crystal & case & method & remark & result \\
\hline
amorphous HfO$_{2}$ surface with F at an areal density of 6.7 atoms/nm² & Br atom (bonded to H, and to Hf of the surface; donating an H bond to F) of intact adsorbed HBr, 0.84 nm⁻² coverage & PBEsol ΔSCF on r2SCAN+rVV10 geometries & not checked against measurements; one small patch, and a learned potential made the glass; the surface is metastable, as it has a lower form; at best metastable, as a reacted form is lower; a bond of the surface opens & core-level Br 3d5/2 binding-energy shift (relative to Br bonded to H in gaseous HBr) -1.62 eV \\
O-precovered Ru(0001) (0.25 ML, hcp sites, 2×2) & Br atom (bonded to Ti, and to 2 Ru of the surface; Br-Ti 2.86 Å, Br-surface Ru 2.61 to 2.62 Å) of intact adsorbed TiBr4, 0.99 nm⁻² coverage & RPBE ΔSCF on r2SCAN+rVV10 geometries & not checked against measurements; partly dissociated, with a bond stretched by over 18%; at best metastable, as a reacted form is lower; a bond of the surface opens & core-level Br 3d5/2 binding-energy shift (relative to Br bonded to Ti in gaseous TiBr4, after adding the adsorbate-free surface's work function) -1.87 eV \\
uncovered (111) face of CoSi$_{2}$ with a terminal silicon–cobalt–silicon trilayer & Br atom (bonded to Ti, and to Si and Co of the surface; one of 2 alike) of intact adsorbed TiBr4, 0.91 nm⁻² coverage & r2SCAN ΔSCF on r2SCAN+rVV10 geometries & not checked against measurements; partly dissociated, with a bond stretched by over 18%; at best metastable, as a reacted form is lower & core-level Br 3d5/2 binding-energy shift (relative to Br bonded to Ti in gaseous TiBr4, after adding the adsorbate-free surface's work function) -1.59 eV; initial-state part of the Br 3d5/2 shift (relative to Br bonded to Ti in gaseous TiBr4, after adding the adsorbate-free surface's work function) 0.94 eV; final-state (screening) part of the Br 3d5/2 shift (relative to Br bonded to Ti in gaseous TiBr4, after adding the adsorbate-free surface's work function) -2.53 eV \\
hydroxylated monoclinic ZrO2(-111), with 4.5 bridging OH per nm² & Br atom (bonded to Hf, and to Zr of the surface; accepting an H bond from O; one of 2 alike) of intact adsorbed HfBr4, coverage 0.75 per nm² & r2SCAN ΔSCF on r2SCAN+rVV10 geometries & not checked against measurements; a bond of the surface opens & core-level Br 3d5/2 binding-energy shift (relative to Br bonded to Hf in gaseous HfBr4) -2.46 eV; initial-state part of the Br 3d5/2 shift (relative to Br bonded to Hf in gaseous HfBr4) -1.26 eV; final-state (screening) part of the Br 3d5/2 shift (relative to Br bonded to Hf in gaseous HfBr4) -1.20 eV \\
bare anatase TiO2(101) & Br atom (bonded to H, and to Ti of the surface) of intact adsorbed HBr, coverage 0.86 per nm² & r2SCAN ΔSCF on r2SCAN+rVV10 geometries & not checked against measurements; at best metastable, as a reacted form is lower & core-level Br 3d5/2 binding-energy shift (relative to Br bonded to H in gaseous HBr) -0.58 eV; initial-state part of the Br 3d5/2 shift (relative to Br bonded to H in gaseous HBr) 0.97 eV; final-state (screening) part of the Br 3d5/2 shift (relative to Br bonded to H in gaseous HBr) -1.55 eV \\